First-principles data

SrIrGaAl3 (space group Pmma) / r²SCAN / interband ε2 (0.5 eV): 14 / interband ε2 (0.75 eV): 11 / interband ε2 (1 eV): 10 / interband ε2 (1.25 eV): 10 / interband ε2 (1.5 eV): 12 / interband ε2 (2 eV): 24